DFT results

* orthorhombic Ba2CeMnS5 (Cmc2_1, #36): r²SCAN+rVV10 net magnetic moment 0.00 μB per atom
* triclinic C2CaCrO6 (P-1, #2): r²SCAN+U net magnetic moment 0.00 μB per atom
* RaFe2OS2 (Pmmn): r²SCAN net magnetic moment 0.00 μB per atom
* CuMnNpS4 (Imma): r²SCAN net magnetic moment 1.00 μB per atom